r²SCAN predicts that CrNiC (Pmc2₁) has a calculated band gap of 0.00 eV. r2SCAN+rVV10 predicts that Co₂Au₂Se₅ (P2/m) has a calculated band gap of 0.00 eV. r²SCAN gives Sc₂VFe₃ (P6₃/mmc) a calculated band gap of 0.00 eV. HSE06+D3 predicts that ReBr₂Cl₂ (P2/m) has a calculated band gap of 1.27 eV.